Simulation summary

Formula; Space group; Case; Functional; Remark; Result
MgO4Ru; I41md; -; r²SCAN; -; energy by which the lowest altermagnetic ordering is favored over its best non-AM competitor -55.8 meV per magnetic atom
ZnSnSe2; P3m1; -; r2SCAN+rVV10; -; calculated smallest valence-to-conduction band separation at the same k-point 0.87 eV
AsCo3P; Amm2; -; r2SCAN+rVV10; -; ΔHf -0.3 eV atom⁻¹
Ca2Si; P-62m; (10-10) surface; r²SCAN; -; γ_surf 0.7 J/m²
Cr2Mn2Mo (1 1 4); I4/mmm; -; r2SCAN+rVV10; -; work function φ 4.1 eV
B23Rh24Si; P-3m1; -; r²SCAN; -; occupied Rh d-band center -3.95 eV
Br8PmTa; P2/c; -; r2SCAN+rVV10; -; average volume per atom 33 A^3/atom
Ir2NiO5; Pmn21; -; r2SCAN+U; -; ΔHf -1.0 eV atom⁻¹
Mg5N2Te2; Imma; -; r2SCAN+rVV10; -; net spin moment 0.0 μB per atom
BaF6SrTi; C2/m; -; r2SCAN+U; -; calculated energy band gap 2.0 eV
CuF6Pd2; Pbcn; -; r²SCAN; -; average volume per atom 13 A^3/atom
NaNiO4Ru; Pmc21; -; r2SCAN+U; -; "density ρ 5.64 g/cc; decomposition energy ΔEd (compound minus competing phases) 16 meV per atom; electronic DOS g(EF) 0.10 per eV per atom"
IrO6W; R-3; -; r2SCAN+U; -; average volume per atom 13 A^3/atom
F7TaTi; Pnnm; -; r2SCAN+U+rVV10; the magnetic order is undecided; net spin moment 0.1 μB per atom
CoMo2Nb2S8; Imm2; -; r2SCAN+rVV10; -; "maximum local magnetic moment 2.25 Bohr magnetons; volume magnetization μ0M 0.00 T; lowest energy among non-FM spin configurations, referenced to FM -29.1 meV per magnetic atom"
Ti2GeTc3O12; I41md; -; r2SCAN+U; -; net spin moment 0.0 μB per atom